Simulation summary

At the transition-state theory on r²SCAN+rVV10 (no better than guessing on published processes) level, the initial uptake of tetrakis(dimethylamido)hafnium after the inhibitor acetylacetone (enol) (100 Pa; a layer with a one-molecule gap in each cell wherever it stays) on bare Co(0001) versus amorphous HfO2 with 6.7 OH per nm² (precursor at 10 Pa) (remark: this method missed its lab check on sticking probabilities; first steps on ideal surfaces, not a film's selectivity; one patch of a glass that a learned potential made; the limits are for a further step that takes 1 s or no time; this approach missed its lab check on selectivity; uptake on Co(0001) may be too high; uptake on HfO2 is rough) shows a lower bound on log10 of the ratio of uptake rates, Co(0001) to HfO$_{2}$, at 150 °C of -0.7, a lower bound on log10 of the ratio of uptake rates, Co(0001) to HfO$_{2}$, at 250 °C of -0.4, a lower bound on log10 of the ratio of uptake rates, Co(0001) to HfO$_{2}$, at 350 °C of -0.1, an upper limit of log10(R_Co(0001)/R_HfO$_{2}$) for uptake at 150 °C of 12.4, an upper limit of log10(R_Co(0001)/R_HfO$_{2}$) for uptake at 250 °C of 11.0 and an upper limit of log10(R_Co(0001)/R_HfO$_{2}$) for uptake at 350 °C of 9.4.